Computed values

At the r2SCAN molecular dynamics level, the recoil ejection of I from the surface of I-modified H-Si(111) (originally one H on each top Si, 0.9 I/nm² in place of H) (4.247 eV I recoil perpendicular to and away from the surface, outermost site, 1 I–Si surface bond, cell area 1.15 nm², 0 K, one run) shows a magnetisation integrated within the I's atomic spheres at t = 20.59 fs of 0.00 μ_B, a magnetisation integrated within the I's atomic spheres at t = 44.79 fs of 0.00 μ_B, a magnetisation integrated within the I's atomic spheres at t = 73.39 fs of 0.00 μ_B, a magnetisation integrated within the I's atomic spheres at t = 108.59 fs of 0.00 μ_B and a magnetisation integrated within the I's atomic spheres at t = 156.99 fs of 0.40 μ_B.